DFT results

DFT-r2SCAN predicts that In at the Mg position (site 2 of 3) in BaMg6Ag2 intermetallic (P4/mmm, tetragonal) (2.08% In substitution) has a ⟨dNN⟩ (dopant site, 12-fold coordination) of 3.173 Å and a relative change in mean atomic volume of 0.079 %.